{"formula": "KCu2TaS4", "sg": "Ama2", "xc": "an optimally tuned hybrid (PBE-based, with a spin-orbit correction)", "computed energy difference ΔEg between the smallest direct and fundamental band gaps using the optimally tuned (OT) hybrid [eV]": 0.03}
{"formula": "AgMgGaSe3", "sg": "Cc", "xc": "an optimally tuned hybrid (PBE-based, with a spin-orbit correction)", "computed energy difference ΔEg between the smallest direct and fundamental band gaps using the optimally tuned (OT) hybrid [eV]": 0.00}
{"formula": "cubic CaZrF6", "sg": "Fm-3m", "xc": "an optimally tuned hybrid (PBE-based, with a spin-orbit correction)", "computed energy difference ΔEg between the smallest direct and fundamental band gaps using the optimally tuned (OT) hybrid [eV]": 0.00}
{"formula": "SrGa2As2", "sg": "P2/m", "xc": "an optimally tuned hybrid (PBE-based, with a spin-orbit correction)", "computed energy difference ΔEg between the smallest direct and fundamental band gaps using the optimally tuned (OT) hybrid [eV]": 0.00}
{"formula": "Sr(SeH)I", "sg": "P63mc", "xc": "an optimally tuned hybrid (PBE-based, with a spin-orbit correction)", "computed energy difference ΔEg between the smallest direct and fundamental band gaps using the optimally tuned (OT) hybrid [eV]": 0.02}
{"formula": "α-Bi2O2(SeO3)", "sg": "Aem2", "xc": "an optimally tuned hybrid (PBE-based, with a spin-orbit correction)", "computed energy difference ΔEg between the smallest direct and fundamental band gaps using the optimally tuned (OT) hybrid [eV]": 0.09}
{"formula": "monoclinic Ag2CO3", "xc": "an optimally tuned hybrid (PBE-based, with a spin-orbit correction)", "computed energy difference ΔEg between the smallest direct and fundamental band gaps using the optimally tuned (OT) hybrid [eV]": 0.79}